When the band of the Si-O stretch of OH bonded to Si (mixed with the Si-O stretch of O bonded to Ru and Si; the highest in wavenumber of 3 such; one mode per cell) at the reacting site after the step O-H* + O-Ru(C5H5)* → (O)2Ru* + CpH (earlier: RuCp2 binds at O-H and loses Cp as CpH) on SiO₂ (amorphous, surface OH: 4.1 nm⁻²) (in-plane cell area of 1.5 nm²) is calculated with rev-vdW-DF2 (remark: one small patch, and a learned potential made the glass; the product may have lower forms), the d_avg of the bonds involved in the stretching mode is 1.618 angstrom.